Computed values

LaAg10Al2 in C2/m, spin-unpolarized; r²SCAN; ρ_calc: 8.75 g/cm^3; E_coh: 3.22 eV atom⁻¹; DOS at E_F: 0.331 per eV per atom
YRh2Zn3 in P6/mmm; r²SCAN; ρ_calc: 8.22 g/cm^3; energy relative to competing phases: -3 meV per atom; E_coh: 3.82 eV atom⁻¹; DOS at E_F: 0.49 per eV per atom
La3Mo2O10 in P1; r2SCAN+U; ρ_calc: 5.93 g/cm^3; energy relative to competing phases: 47 meV per atom
ZrSnO3 in R-3; r²SCAN; ρ_calc: 4.70 g/cm^3; energy relative to competing phases: 132 meV per atom; E_coh: 6.14 eV atom⁻¹
Y4Ti3O12 in P1; r²SCAN; ρ_calc: 4.89 g/cm^3; energy relative to competing phases: 42 meV per atom; E_coh: 7.05 eV atom⁻¹
Au2S3 in Fdd2; r2SCAN+rVV10; ρ_calc: 6.38 g/cm^3; energy relative to competing phases: 231 meV per atom; E_coh: 3.21 eV atom⁻¹; vs lab value: Au2S3 (amorphous): density = 8.75 g/cm³
CsMn2V2O7Cl in Pma2; r2SCAN+U; ρ_calc: 3.72 g/cm^3; energy relative to competing phases: 3 meV per atom
Ca2ScNi7P3 in I-4m2; r²SCAN; ρ_calc: 5.67 g/cm^3; energy relative to competing phases: 40 meV per atom; E_coh: 4.65 eV atom⁻¹; DOS at E_F: 0.49 per eV per atom
Mg4Se3S in P-43m; r2SCAN+rVV10; ρ_calc: 3.04 g/cm^3; energy relative to competing phases: 34 meV per atom; E_coh: 3.80 eV atom⁻¹
ThSbTe in P4/nmm; optB86b-vdW; ρ_calc: 8.98 g/cm^3; energy relative to competing phases: -52 meV per atom; DOS at E_F: 0.50 per eV per atom
SrBi2Te4 in R-3m; vdW-DF3-opt2; ρ_calc: 6.81 g/cm^3; energy relative to competing phases: 37 meV per atom
Cd6SnO8 in Fm-3m; r²SCAN; ρ_calc: 7.44 g/cm^3; energy relative to competing phases: 15 meV per atom; E_coh: 3.52 eV atom⁻¹
Li5AsSe4Br2 in Amm2; r2SCAN+rVV10; ρ_calc: 3.65 g/cm^3; energy relative to competing phases: 25 meV per atom; E_coh: 3.20 eV atom⁻¹
RbIO2F2 (rubidium difluoroiodate) in Pca21; r2SCAN+rVV10; ρ_calc: 4.29 g/cm^3; energy relative to competing phases: -26 meV per atom; E_coh: 3.22 eV atom⁻¹
Mg2GaSbN4 in Pc; r2SCAN+rVV10; ρ_calc: 4.80 g/cm^3; energy relative to competing phases: 7 meV per atom; E_coh: 4.21 eV atom⁻¹
CsNd3Se4 in P63/mmc; r2SCAN+rVV10; ρ_calc: 6.10 g/cm^3; energy relative to competing phases: 6 meV per atom; DOS at E_F: 0.36 per eV per atom